Simulation summary

Crystal & Space group & Method & Result \\
\hline
NiAs-type TiS & - & r2SCAN meta-GGA & nearest neighbours (Ti–S) 2.48 Å \\
WTeSe & C2/m & r2SCAN+rVV10 & nearest neighbours (W–Se) 2.51 Å; nearest neighbours (W–Te) 2.83 Å \\
Ag6SbAsS6 & R3 & r2SCAN meta-GGA & nearest neighbours (As–S) 2.29 Å; nearest neighbours (Ag–S) 2.44 Å; nearest neighbours (Sb–S) 2.47 Å \\
Gd2O2Te & I4/mmm & r2SCAN meta-GGA & nearest neighbours (Gd–O) 2.28 Å; nearest neighbours (Gd–Te) 3.46 Å \\
Al7C3N3 & P6_3mc & r2SCAN meta-GGA & nearest neighbours (Al–N) 1.81 Å; nearest neighbours (Al–C) 1.90 Å \\
NiAsSe & P2_13 & r2SCAN meta-GGA & nearest neighbours (Ni–As) 2.41 Å; nearest neighbours (As–Se) 2.45 Å \\
Sm3MnAlS7 & P6_3 & r2SCAN meta-GGA & nearest neighbours (Al–S) 2.23 Å; nearest neighbours (Mn–S) 2.52 Å; nearest neighbours (Sm–S) 2.80 Å \\
Ag3Ni2O4 & P6_3/mmc & r2SCAN meta-GGA & nearest neighbours (Ni–O) 1.94 Å; nearest neighbours (Ag–O) 2.08 Å \\
AsO2 & Pnma & r2SCAN+rVV10 & nearest neighbours (As–O) 1.63 Å \\
Cd3BeTe4 & P-43m & r2SCAN+rVV10 & nearest neighbours (Be–Te) 2.48 Å; nearest neighbours (Cd–Te) 2.82 Å \\
K2CoF4 & C2/m & r2SCAN+U & nearest neighbours (Co–F) 2.03 Å; nearest neighbours (K–F) 2.61 Å \\
NdCrTeO6 & P-31c & r2SCAN+U & nearest neighbours (Te–O) 1.93 Å; nearest neighbours (Cr–O) 1.99 Å; nearest neighbours (Nd–O) 2.40 Å \\